formula; case; functional; remark; result
hydroxylated α-Al2O3(0001) surface with 15.3 bridging OH groups per nm²; C atom (bonded to N and 3 C) of intact adsorbed Ta(NtBu)(NMe2)3, areal coverage of 0.73 per square nanometer; r²SCAN ΔSCF on r²SCAN+rVV10 geometries; its lab check passed, but had no case like this; binding energy Eb of the carbon 1s level with respect to the vacuum level of the surface without adsorbates (calibrated to one measured line) 289.94 eV
bare Pt(111); "C atom (in C2H5Zn; bonded to 2 H, C and Zn) of the adsorbed product of the step ZnEt2 → ZnEt* + Et*, coverage 0.94 per nm²"; PBEsol ΔSCF on r²SCAN+rVV10 geometries; "its lab check passed, but had no case like this; the program warned about the relaxation's electronic state; the product may have lower forms"; BE(C 1s) relative to the Fermi edge with single-line experimental calibration 282.85 eV
non-crystalline SiO2 carrying 4.1 OH per nm² of surface; "C atom (in a molecule with no bond to the surface; bonded to 3 H and C; one of 3 alike) of intact adsorbed tBuNH2, areal coverage of 0.69 per square nanometer"; HSE06 ΔSCF on r²SCAN+rVV10 geometries; "its lab check passed, but had no case like this; one small patch, and a learned potential made the glass; the surface is metastable, as it has a lower form; at best metastable, as a reacted form is lower"; binding energy Eb of the carbon 1s level with respect to the vacuum level of the surface without adsorbates (calibrated to one measured line) 290.05 eV
bare (0001)-oriented β-Si3N4 surface; "C atom (in C2F2; bonded to F and C, and to N of the surface) of reacted hexafluorobutadiene (split into C2F3 (on N and Si), C2F2 (on N and Si) and F (on Si)), areal coverage of 0.67 per square nanometer"; PBEsol ΔSCF on r²SCAN+rVV10 geometries; "its lab check passed, but had no case like this; the surface is metastable, as it has a lower form; other products may be lower"; binding energy Eb of the carbon 1s level with respect to the vacuum level of the surface without adsorbates (calibrated to one measured line) 293.15 eV
AlN(0001), with three F for every four top Al atoms; "C atom (bonded to 3 H and Ga, and to Al of the surface; C-Ga 2.00 Å, C-surface Al 2.13 Å) of intact adsorbed GaMe3, coverage 1.00 per nm²"; r²SCAN ΔSCF on r²SCAN+rVV10 geometries; "its lab check passed, but had no case like this; the slab has an unscreened polarization field; the slab's own field lowers the top's lines by roughly 0.55 eV against the substrate's; at best metastable, as a reacted form is lower; a bond of the surface opens"; binding energy Eb of the carbon 1s level with respect to the vacuum level of the surface without adsorbates (calibrated to one measured line) 290.24 eV
bare silicon (111) in the adatom and rest-atom (2×2) reconstruction; "C atom (bonded to 3 H and Si; C-Si 1.85 Å; one of 2 alike) of intact adsorbed SiMe3(NMe2), areal coverage of 0.65 per square nanometer"; HSE06 ΔSCF on r²SCAN+rVV10 geometries; "its lab check passed, but had no case like this; the real surface's full reconstruction is left out"; binding energy Eb of the carbon 1s level with respect to the vacuum level of the surface without adsorbates (calibrated to one measured line) 289.79 eV
fluorinated m-HfO2(-111) slab with 18.3 F atoms per nm² of surface; "C atom (bonded to 3 H and N; C-N 1.45 Å; one of 9 alike) of intact adsorbed Ta(NMe2)5, areal coverage of 0.76 per square nanometer"; r²SCAN ΔSCF on r²SCAN+rVV10 geometries; "its lab check passed, but had no case like this; the surface is metastable, as it has a lower form; a bond of the surface opens"; binding energy Eb of the carbon 1s level with respect to the vacuum level of the surface without adsorbates (calibrated to one measured line) 293.56 eV
bare Mo(110) slab; C atom (bonded to 3 H and O) of intact adsorbed Hf(MeCp)2Me(OMe), areal coverage of 0.65 per square nanometer; PBEsol ΔSCF on r²SCAN+rVV10 geometries; "its lab check passed, but had no case like this; partly dissociated, with a bond stretched by over 18%; at best metastable, as a reacted form is lower"; BE(C 1s) relative to the Fermi edge with single-line experimental calibration 286.34 eV
bare bixbyite In2O3(111); "C atom (bonded to 2 H, N and C; C-N 1.48 Å, C-C 1.52 Å) of intact adsorbed Hf(NEtMe)4, coverage 0.56 per nm²"; HSE06 ΔSCF on r²SCAN+rVV10 geometries; its lab check passed, but had no case like this; binding energy Eb of the carbon 1s level with respect to the vacuum level of the surface without adsorbates (calibrated to one measured line) 291.19 eV
bare Co(0001) slab; C atom (bonded to 2 H, C and I) of intact adsorbed EtI, areal coverage of 1.19 per square nanometer; r²SCAN ΔSCF on r²SCAN+rVV10 geometries; "its lab check passed, but had no case like this; at best metastable, as a reacted form is lower"; BE(C 1s) relative to the Fermi edge with single-line experimental calibration 284.08 eV
hydroxylated monoclinic ZrO2(-111), with 4.5 bridging OH per nm²; "C atom (bonded to 3 H and N; C-N 1.46 Å; one of 7 alike) of intact adsorbed Zr(NMe2)4, coverage 0.75 per nm²"; PBEsol ΔSCF on r²SCAN+rVV10 geometries; "its lab check passed, but had no case like this; a bond of the surface opens"; binding energy Eb of the carbon 1s level with respect to the vacuum level of the surface without adsorbates (calibrated to one measured line) 289.83 eV
bare Cu(111) slab; "C atom (bonded to 3 H and C; one of 4 alike) of intact adsorbed Hf(NEtMe)4, areal coverage of 0.67 per square nanometer"; PBEsol ΔSCF on r²SCAN+rVV10 geometries; "its lab check passed, but had no case like this; the hole is probably overscreened in this small cell; a charge-transfer final state, so the main line may lie higher"; BE(C 1s) relative to the Fermi edge with single-line experimental calibration 285.62 eV